Computed values

| formula | space group | system | lab value | method | remark | result |
|---|---|---|---|---|---|---|
| hexagonal Ti3Co3Si2Ge | #174 | - | - | DFT-PBE | - | formation energy -0.73 eV per atom |
| tetragonal Ru2CoCuAl8 | #123 | neutral point defect Cu_Al, 24-atom cell | - | DFT (LDA) | - | density of states within about 0.4 eV of the Fermi level 0.393 states/eV per atom |
| orthorhombic HfWO4(010) surface | #47 | 17.1 Å film | - | DFT-r2SCAN | - | theoretical band gap 0.00 eV |
| In3Ga2Te3Se2 | C2/m | - | - | DFT-PBE | - | theoretical band gap 0.00 eV |
| InGaNSb | R3m | - | - | r2SCAN+D3(BJ) | doubtful: it includes the strain energy of another functional's geometry | formation energy 0.02 eV per atom |
| BaSi | Cmcm | (100) surface, 4.9 Å film | - | DFT-r2SCAN | - | work function 2.35 eV |
| tetragonal MoOS | #129 | - | - | DFT-PBE | doubtful: it includes the strain energy of another functional's geometry | formation energy -0.80 eV per atom |
| orthorhombic MgPb(001) surface | #51 | 16.0 Å film | - | DFT-PBE | - | density of states within about 0.2 eV of the Fermi level 0.460 states/eV per atom |
| LaB6 | Pm-3m | Nd substituting for La, 1 in 4 | - | vdW-DF-cx | - | density of states within about 0.4 eV of the Fermi level 0.130 states/eV per atom |
| Ni2AsI | P-6m2 | - | - | PET-OMat-S (machine-learned potential) | - | elastic constant C44 8.43 GPa; Poisson's ratio (Hill average) 0.399; longitudinal speed of sound in a polycrystal 3.703 km/s; transverse speed of sound in a polycrystal 1.520 km/s; elastic Debye temperature 196.0 K |
| rhombohedral In3Ga2P3As2 | #160 | - | - | MACE-MPA-0 (machine-learned potential) | without LO-TO splitting | highest zone-center phonon 335 cm⁻¹ |
| trigonal HfSeTe | #156 | isolated sheet, 5 layers | - | DFT (LDA) | - | density of states within about 0.2 eV of the Fermi level 0.211 states/eV per atom |
| Mg5Zn2O7 | C2/m | Al substituting for Zn, 1 in 6 | - | DFT-PBEsol | - | substitution energy -1.27 eV |
| orthorhombic TiNiGe | #62 | - | - | DFT-r2SCAN | - | formation energy -0.71 eV per atom |
| monoclinic ZrTi2N3 | #10 | neutral point defect V_Ti (site 3 of 3), 24-atom cell, from the pure elements | - | DFT-PBEsol | - | formation energy 4.50 eV |
| HfZrSe2Te2 | P2/m | - | - | revPBE | doubtful: it includes the strain energy of another functional's geometry | formation energy -1.05 eV per atom |
| LaAu | Cmcm | - | - | DFT-PBEsol | - | density of states within about 0.2 eV of the Fermi level 0.722 states/eV per atom; mean Fermi velocity 4.400 10⁵ m/s |
| ordered GeSe0.5S0.5 | - | isolated sheet | - | DFT-HSE06 | - | electron affinity 2.98 eV |
| trigonal HfWVC3 | #156 | - | - | DFT-PBE | - | volume 10.6 Å³ per atom |
| orthorhombic K4Ag2AsP | #38 | - | - | HSE06+D3(BJ) | - | theoretical band gap 1.81 eV |
| 1T-PtSe2 | #164 | - | - | PBE+D3(BJ) | - | density of states within about 0.2 eV of the Fermi level 0.252 states/eV per atom; mean Fermi velocity 4.654 10⁵ m/s |
| MgV2O6 | Amm2 | - | MgV2O6 (C2/m): formation enthalpy = -2208.3 kJ/mol (298 K) | DFT-PBEsol | - | formation energy -2.47 eV per atom |
| trigonal CrCdSTe(11-20) surface | #156 | 3.8 Å film | - | DFT-PBEsol | - | ionization energy 4.31 eV |
| alpha-TiCl3 | R-3 | sheet, 3 layers | - | PBE+D3(BJ) | - | cleavage energy 0.25 J/m² |
| tetragonal Al3As2Bi(100) surface | #119 | 10.4 Å film | - | RPBE | - | ionization energy 4.30 eV |
| 2H-WTe2 | - | isolated sheet, 2 layers | WTe2 (1T', 6-layer polytype): band gap = 0.06 eV (quantum spin Hall monolayer on bilayer graphene/6H-SiC, scanning tunneling spectroscopy) | HSE06@PBE | - | theoretical band gap 1.43 eV |
| tetragonal CuSnO2 | #99 | isolated sheet, 1 layer | - | optB86b-vdW | - | theoretical band gap 0.00 eV |
| ZrMo2 | I41/amd | neutral Zr-on-Mo antisite, under -0.8% of biaxial strain in the (001) plane, 24-atom cell | - | DFT-PBEsol | - | mean outward shift of the defect site's first shell of neighbours 0.046 Å; largest shift of a host atom 0.055 Å |
| rock-salt LiCl | - | point defect Mg_Li, 1 in 27 | - | DFT-r2SCAN | - | net spin moment of the cell 1 μB; largest spin moment on one atom 0.324 μB |
| Zn6Te3S2Se | P-4m2 | - | - | PBE+D3 | doubtful: it includes the strain energy of another functional's geometry | formation energy -0.58 eV per atom |
| rhombohedral In4AlP3As2 | #160 | - | - | HSE03 | - | theoretical smallest direct gap 1.049 eV |
| CoNi2Si6 | I4/mmm | (100) surface, 5.7 Å film | - | DFT-PBEsol | - | density of states within about 0.2 eV of the Fermi level 0.481 states/eV per atom |